HfIn3N4 (#221) by GFN1-xTB (tight binding) → bulk modulus 119 GPa
Ti3Mo3Al2C4 (#156), at 10 gigapascals by PBEsol → cell volume per atom 11.6 Å3/atom